PBEsol gives Ti2SrBaO6 in Pmma, orthorhombic (SL with (m, n) = (2, 2)) (remark: doubtful) a directionally averaged hole effective mass (harmonic mean) of 1.182 m₀.